When MgFeSiO4 olivine is calculated with r2SCAN+U, the electron mass (along a) is 0.53 m_e, the electron mass (along b) is 0.55 m_e and the electron mass (along c) is 0.56 m_e.
When Li2SnTeO6 (Pnn2) is calculated with r2SCAN, the electron mass (along c) is 0.40 m_e, the electron mass (along b) is 0.43 m_e and the electron mass (along a) is 0.59 m_e.
When LiPdIO6 (P-31c) is calculated with r2SCAN, the electron mass (in the ab plane) is 3.3 m_e and the electron mass (along c) is 6.2 m_e.
When Ba5Y8Mn4O21 (I4/m) is calculated with r2SCAN+U, the electron mass (in the ab plane) is 14 m_e and the electron mass (along c) is 1.4 m_e.
When Mg7SCl12 (R-3) is calculated with r2SCAN, the electron mass (in the ab plane) is 0.39 m_e and the electron mass (along c) is 0.40 m_e.
When CoSCl (Pmmn) is calculated with r2SCAN+rVV10, the electron mass (along b) is 0.20 m_e, the electron mass (along a) is 4.0 m_e and the electron mass (along c) is 4.4 m_e.
We ran r2SCAN+rVV10 on CsHTe (Amm2) and found that its electron mass (along a) is 0.090 m_e, its electron mass (along b) is 21 m_e and its electron mass (along c) is 43 m_e.
We ran r2SCAN+U on LiFe4CrO8 (C2/m) and found that its electron mass (along b) is 1.1 m_e, its electron mass (at 3° from c) is 3.4 m_e and its electron mass (at 3° from the normal to the bc plane) is 17 m_e.
We ran r2SCAN+rVV10 on RbYbBr3 (Pnma) and found that its electron mass (along a) is 0.31 m_e, its electron mass (along b) is 0.33 m_e and its electron mass (along c) is 0.33 m_e.
When Rb3Bi3ZrS8 (R-3m) is calculated with r2SCAN+rVV10, the electron mass (in the ab plane) is 0.30 m_e and the electron mass (along c) is 3.9 m_e.
We ran r2SCAN+U+rVV10 on CsMnInCl6 (P312) and found that its electron mass (in the ab plane) is 0.97 m_e and its electron mass (along c) is 1.3 m_e.
We ran r2SCAN+U on CmVO3 (Pnma) and found that its electron mass (along b) is 1.9 m_e, its electron mass (along a) is 5.6 m_e and its electron mass (along c) is 6.4 m_e.
When Sr4SnTe5 (I4) is calculated with r2SCAN+rVV10, the electron mass (in the ab plane) is 20 m_e and the electron mass (along c) is 0.085 m_e.
We ran r2SCAN+U+rVV10 on ordered Cs0.5Li0.5FeCl4 (C2/m) and found that its electron mass (at 4° from the normal to the bc plane) is 26 m_e, its electron mass (along b) is 40 m_e and its electron mass (at 4° from c) is 46 m_e.
We ran r2SCAN on TlBaScF6 (P312) and found that its electron mass (in the ab plane) is 2.3 m_e and its electron mass (along c) is 0.55 m_e.
When Y4Al2O9 (P21/c) is calculated with r2SCAN, the electron mass (at 8° from the normal to the bc plane) is 0.49 m_e and the electron mass (across that direction) is 0.54 m_e.
When K2TiI2Cl4 (I4/mmm) is calculated with r2SCAN+rVV10, the electron mass (in the ab plane) is 4.8 m_e and the electron mass (along c) is 1.6 m_e.
When Na3H2At (I4/mmm) is calculated with r2SCAN, the electron mass (in the ab plane) is 0.43 m_e and the electron mass (along c) is 0.53 m_e.
When Ba2SnTe3 (P-3m1) is calculated with r2SCAN+rVV10, the electron mass (in the ab plane) is 0.25 m_e and the electron mass (along c) is 2.8 m_e.
When Cs3Na2NpCl9 (P-3m1) is calculated with r2SCAN+rVV10, the electron mass (in the ab plane) is 7.4 m_e.
When NaZnAsO4·2H2O (P-1) is calculated with r2SCAN, the electron mass (at 2° from b) is 0.41 m_e, the electron mass (at 4° from the normal to the bc plane) is 0.46 m_e and the electron mass (at 6° from c) is 0.60 m_e.
When SrBiCuTe3 (P21/m) is calculated with r2SCAN+rVV10, the electron mass (along b) is 0.14 m_e, the electron mass (at 2° from the normal to the bc plane) is 0.40 m_e and the electron mass (at 2° from c) is 1.6 m_e.
We ran r2SCAN+U+rVV10 on RbNa2MnCl6 (P1) and found that its electron mass (at 2° from a) is 5.4 m_e, its electron mass (at 19° from [01−1]) is 27 m_e and its electron mass (at 19° from the normal to the ab plane) is 42 m_e.
When NdSmBr5 (P2_1/m) is calculated with r2SCAN+rVV10, the electron mass (along b) is 0.89 m_e, the electron mass (at 17° from a) is 3.5 m_e and the electron mass (at 17° from the normal to the ab plane) is 4.9 m_e.
We ran r2SCAN on Ba2NpO4 (I4/mmm) and found that its electron mass (in the ab plane) is 1.2 m_e and its electron mass (along c) is 1.2 m_e.
When RuP2O7 (P-1) is calculated with r2SCAN, the electron mass (at 8° from [1−11]) is 3.9 m_e and the electron mass (at 18° from [1−1−1]) is 4.9 m_e.
We ran r2SCAN+U on MnFeF5 (C2/c) and found that its electron mass (along c) is 6.2 m_e and its electron mass (along b) is 45 m_e.
We ran r2SCAN on Li6Ac2O5(O2) (P-1) and found that its electron mass (at 12° from [11−1]) is 0.80 m_e, its electron mass (at 12° from [011]) is 1.6 m_e and its electron mass (at 16° from [1−11]) is 5.8 m_e.
We ran r2SCAN+rVV10 on Ba2AgAlS4 (P2_1/c) and found that its electron mass (along a) is 0.31 m_e, its electron mass (normal to the ab plane) is 0.65 m_e and its electron mass (along b) is 0.88 m_e.
When NaSnClF2 (P2_1/m) is calculated with r2SCAN, the electron mass (along b) is 0.54 m_e, the electron mass (at 22° from [10−1]) is 0.80 m_e and the electron mass (at 8° from [101]) is 2.6 m_e.
We ran r2SCAN+rVV10 on C30H26MnN4O4S2 (P-1) and found that its electron mass (at 19° from the normal to the ab plane) is 9.1 m_e, its electron mass (at 21° from b) is 13 m_e and its electron mass (at 10° from the normal to the bc plane) is 22 m_e.
When Rb2CdCr2O8·2H2O (P-1) is calculated with r2SCAN, the electron mass (at 7° from [10−1]) is 2.9 m_e, the electron mass (at 6° from b) is 7.4 m_e and the electron mass (at 25° from [1−11]) is 14 m_e.